Simulation summary

With r2SCAN+rVV10, we obtain for tricarbonyl(2,3-dimethylbutadiene)ruthenium adsorbed on amorphous TiO2 surface with an OH density of 4.1 nm⁻² (simulation cell cross-section 1.46 nm²) (remark: one patch of a glass that a learned potential made) a supercell dipole moment change due to adsorption, positive when the positive end points to the vacuum of -0.15 e Å, a ZPE correction to the adsorption energy of 0.02 eV and an entropy change upon adsorption within the harmonic approximation, T = 250 °C, p = 1 bar of -197 J/(mol K).
Calculations on interstitial H in amorphous Ga-Zn-O with an Ga/Zn atomic ratio of 5/1 (model 2 (174 atoms/cell)) with r2SCAN + transition-state theory (remark: a learned potential made the glass; the activation energy is too high, to judge by measurements) yield a log D (base 10, D in cm²/s) for the +1 charge state at 100 °C of -14.2, a log D (base 10, D in cm²/s) for the +1 charge state at 200 °C of -11.7, a log D (base 10, D in cm²/s) for the +1 charge state at 300 °C of -10.1 and a log D (base 10, D in cm²/s) for the +1 charge state at 400 °C of -9.0.
Calculations on regular Zn-O bond near the a-SiO2/a-InGaZnO4 interface (0.6 Å into the amorphous SiO2 from interface 1, total charge 0, reaction: Zn-O + H2O → Zn-OH + H-O) with HISS + transition-state theory with a kT/h prefactor (remark: one path at one site in one model; the bonds that change differ from those named; not checked against measurements) yield a log10(kf/s⁻¹) with zero-point energy correction at 125 °C of -12.6, a log10(kf/s⁻¹) with zero-point energy correction at 400 °C of -1.9, a log10(k_rev/s⁻¹) with zero-point energy correction at 125 °C of 9.6 and a log10(k_rev/s⁻¹) with zero-point energy correction at 400 °C of 11.2.
With ωB97M-V//ωB97X-D3(BJ), we obtain for the O-loss channel forming CrO⁻ in DEA to gaseous CrO2 (remark: not checked against measurements; unsure, as CCSD(T) disagrees; a ground state's spin is unsure) a reaction threshold energy from thermochemistry at 0 K of 3.88 eV.
Calculations on a Zn atom (bonded to 4 O; 2.83 Å from the defect) at an O vacancy (charge 0; the missing O was bonded to 1 In, 1 Ga and 2 Zn; nearest metals In at 1.6 Å, Zn at 1.8 Å, Ga at 2.3 Å, Zn at 2.8 Å and Ga at 3.4 Å) in amorphous InGaZnO4 generated with a cooling rate of 270 K/ps with DFT (r2SCAN) (remark: not checked against measurements; a learned potential made the glass; with the core hole its sign may differ) yield a ΔEB(Zn 1s, initial state) with respect to the pristine-film Zn average of 0.33 eV and an initial-state contribution to the Zn 1s binding energy shift, referenced to the same atom with no defect present of 0.23 eV.
Calculations on an O atom (bonded to 2 In and 1 Zn; 3.25 Å from the defect) at an O vacancy holding one H (charge +1; as H on metal; the missing O was bonded to 3 In and 1 Zn; nearest metals Zn at 1.8 Å, In at 2.2 Å, In at 2.4 Å, In at 2.6 Å and In at 3.2 Å) in a-In–Ga–Zn–O with cation ratio In:Ga:Zn = 2:1:2 with DFT (r2SCAN) (remark: not checked against measurements; a learned potential made the glass; without the cell's charged background, about 0.2 eV higher per unit of positive charge; with the core hole its sign may differ) yield a ΔEB(O 1s, initial state) with respect to the pristine-film O average of -0.07 eV and an initial-state contribution to the O 1s binding energy shift, referenced to the same atom with no defect present of -0.08 eV.
With optB88-vdW//r2SCAN+rVV10, we obtain for the reaction MoCl5 → MoCl4* + Cl* at a full inhibitor layer of acetylacetone (enol) (bound by Hacac → C5H7O2* + ½ H2; 2.4 per nm²), less one molecule per cell, on pristine Pt(111) (simulation cell cross-section 1.67 nm²) (remark: not checked against measurements; its electronic state is in doubt) a ΔE‡ (from the adsorbed state) of 0.28 eV.
Calculations on the gas-phase dissociative ionization e⁻ + WCp(CO)2(NO) → WCp(CO)(NO) + CO⁺ + 2 e⁻ with r2SCAN-D4//ωB97X-D3(BJ) (remark: not checked against measurements; a ground state's spin is unsure) yield a reaction threshold energy from thermochemistry at 0 K of 16.75 eV.
Calculations on the ligand transfer F* + SiHCl(CH3)2 → Cl* + SiHF(CH3)2, which hands Cl to a top Zn atom (originally bonded to 5 F) on (110) surface of ZnF2 (1.65 nm^2 surface supercell) with rev-vdW-DF2//r2SCAN+rVV10 (remark: r2SCAN+rVV10 missed its lab check on barriers) yield a ΔE‡ relative to the adsorbed state of 0.87 eV, a transition-state energy relative to the separated reactants of -0.09 eV and a reverse barrier height referenced to the adsorbed products of 0.77 eV.
With RPBE//rev-vdW-DF2, we obtain for the reaction SiH3F* → SiH2F* + H* on Ir(111) (remark: it probably has a faster way to split; no saddle, as the path falls straight to the products; a reactant or product has no intact minimum; further bonds break past the saddle) a barrier along the proposed path, relative to the gas-phase reactant of -1.82 eV.
Calculations on iron diffusing by the vacancy mechanism in RuAl (Pm-3m, #221) (substituting for Al, as a complex with a vacant Al site) with RPBE on r2SCAN geometries (remark: not checked against measurements; the vacancy wasn't relaxed in its final electronic state) yield an Eb(solute–vacancy), with Eb > 0 for attraction of -0.02 eV.
With r2SCAN+rVV10, we obtain for one tin atom on an unsupported 1H-MoS2 monolayer with a pair of sulfur vacancies stacked directly above one another in the two faces (at its adsorption site) (remark: this method missed its lab check) an out-of-plane distance from the center plane of the sheet of 2.41 Å.
With a collision-limit estimate on r2SCAN-D4//PBE0-D3(BJ), we obtain for the gas-phase reaction TiEt(OMe)3 → Ti(OMe)3 + Et (remark: not checked against measurements) an upper bound on log10(k∞/s⁻¹) at 200 °C of -3.1, an upper bound on log10(k∞/s⁻¹) at 300 °C of 1.1 and an upper bound on log10(k∞/s⁻¹) at 400 °C of 4.1.
Calculations on the reaction Si3H8(g) → Si2H5* + SiH3* (dissociative adsorption) at two neighbouring rebonded atoms at a step's foot (bare Si and bare Si) on otherwise H-saturated Si(001)(2×1) containing rebonded SB steps (periodic surface cell, 4.73 nm²) with HSE06-D3(BJ)//r2SCAN+rVV10 (remark: not checked against measurements) yield an adsorption energy before reaction (negative if bound) of -0.81 eV and an energy of reaction, from isolated reactants to product of -3.10 eV.
With DFT (r2SCAN), we obtain for ruthenium impurity at the CSL Σ5 (310)[001] symmetric tilt boundary in fcc copper (substituted for the most compressed Cu atom, one solute atom per 0.81 nm² of grain boundary) (remark: this method missed its lab check) a segregation energy relative to a substitutional site in bulk Cu (negative = favorable segregation) of 0.42 eV.
With rev-vdW-DF2 with HSE06 band edges, we obtain for the point defect Sn_P in B3 AlP (μi = μi(pure element) for every species) (remark: not checked against measurements) a defect formation energy E^f for a mid-gap Fermi level of 3.32 eV and a favored charge state for the Fermi level at the gap center of 0.00 e.
With DFT (r2SCAN), we obtain for the N_O defect in a-In-Zn-O (In/Zn = 5/1) (O site with O–In bonds of 2.09, 2.14 and 2.19 Å before defect formation, εF at the CBM, μ = ½E(N2) and ½E(O2)) (remark: a learned potential made the glass; not checked against measurements, and a related check on crystals missed; one site in one model) an E^f (q = +1) of 4.52 eV and an E^f (q = -1) of 4.92 eV.
With r2SCAN molecular dynamics, we obtain for a lattice O atom given an initial recoil energy in Al2O3 (α-Al2O3 structure type, 4 coordinating Al atoms, supercell of 190 atoms at 0 K, launched along [-0.57 1 -0.43 -0.25] with 32.6 eV of kinetic energy, 48° from the vector to a coordinating atom, O atom 4.5 Å ahead lying 1.1 Å off the recoil line, individual trajectory) a distance of the primary knock-on atom (PKA) from its initial position at 2.84 fs of 0.55 Å, a distance of the primary knock-on atom (PKA) from its initial position at 3.99 fs of 0.77 Å, a distance of the primary knock-on atom (PKA) from its initial position at 5.77 fs of 1.07 Å, a distance of the primary knock-on atom (PKA) from its initial position at 8.39 fs of 1.46 Å, a distance of the primary knock-on atom (PKA) from its initial position at 12.33 fs of 1.94 Å and a distance of the primary knock-on atom (PKA) from its initial position at 19.06 fs of 2.68 Å.
Calculations on the reaction Ru(cymene)(tmm)* + O* → Ru(cyclo[C(CH(CH3)2)CHCHC(CH2)CHCH])(tmm)* + OH* on Ru(0001) (cymene: p-cymene, tmm: trimethylenemethane) with harmonic transition-state theory on r2SCAN+rVV10//rev-vdW-DF2 (remark: the same calculation in rev-vdW-DF2 missed its lab check on barriers) yield a log10 k_fwd (s⁻¹ per site, unit coverages) at 200 °C of -1.8, a log10 k_fwd (s⁻¹ per site, unit coverages) at 300 °C of 0.7, a log10 k_fwd (s⁻¹ per site, unit coverages) at 400 °C of 2.5 and a 300 °C reverse rate constant per site at unit coverages, log10(k/s⁻¹) of -24.9.
Calculations on BaPtSb (P-6m2) (r2SCAN structure) with DFT (PBEsol) (remark: without dispersion, so weakly bound layers or chains may lie too far apart) yield a resistivity–mean free path product for transport along a, constant-λ approximation of 13.3 ×10⁻¹⁶ Ω m², a (ρ₀λ)_c, constant mean free path of 61.0 ×10⁻¹⁶ Ω m² and a ρ·λ (constant-MFP model, with ρ taken as 3/Tr σ) of 17.9 ×10⁻¹⁶ Ω m².
Calculations on a wurtzite-type Al0.67Sc0.33N(0001) capacitor with Ti-terminated TiN(111) electrodes at zero bias (8 cation planes thick, ordered alloy with zigzag chains of the rarer cation, rock-salt TiN strained to fit the film, abrupt single-domain model, with 2/3 N added for each outermost cation at its top interface, polarized away from the top interface, at the interface that the polarization points away from) with r2SCAN+rVV10 (remark: not checked against measurements; the electrode is strained by up to 5.6%; an electrode reconstructed) yield a N_contacts/A for N(film)–Ti(electrode) of 36.2 per nm², a smallest interatomic separation between film-side N and electrode-side Ti of 1.94 Å, a ⟨d⟩ of N(film)–Ti(electrode) contacts of 2.04 Å, a N_contacts/A for Al(film)–Ti(electrode) of 7.2 per nm², a smallest interatomic separation between film-side Al and electrode-side Ti of 2.54 Å and a ⟨d⟩ of Al(film)–Ti(electrode) contacts of 2.87 Å.
With r2SCAN on r2SCAN+rVV10 geometries, we obtain for a Mo atom (in C4H13MoN2; bonded to H and 2 N, and to O of the surface) of the adsorbed product of the step O-Mo(NMe2)3* → O-MoH(NMe2)2* + MeN=CH2 (earlier: Mo(NMe2)4 binds at O-H and loses NMe2 as HNMe2) on (101) surface of α-cristobalite SiO2 with a single-silanol density of 4.9 nm⁻² (adsorbate coverage of 0.61 per nm²) (remark: not fully relaxed in its magnetic state; the product may have lower forms) a net Bader charge of the molybdenum atom in the ground state of 1.73 e, a final-state partial charge on Mo from Bader analysis, including the charge of the core hole of 1.54 e and an increase in the adsorbate's Bader electron population with the core hole (an overestimate of the charge transfer) of 0.27.
With r2SCAN-D4/SMD//B3LYP-D4, we obtain for the aqueous Si(OH)F2-OSiH3 + HF2⁻ reaction (Si–O cleavage, SiO2 cluster model) (associative pathway, 4 additional explicit waters, etchant concentration 1 mol/L) (remark: this method missed its lab check) a Gibbs free energy of the fourth transition state (Si-O bond cleavage) relative to the separated reactants at 25 °C of 1.6 kJ/mol and a ΔG of the product complex vs. separated reactants (25 °C) of -21.8 kJ/mol.
With r2SCAN+rVV10, we obtain for a shorted capacitor of polar (Pca21) ZrO2 (001) between Zr(0001) electrodes (8 cation planes thick, hcp Zr strained to fit the film, abrupt single-domain model, polarization counted from cubic fluorite, planes counted from the interface that the polarization points away from) (remark: not checked against measurements; the electrode is strained by up to 6.2%; an electrode reconstructed) an average atoms-in-molecules (AIM) charge per cation in cation layer 7 of 2.54 e and an average atoms-in-molecules (AIM) charge per cation in cation layer 8 of 2.05 e.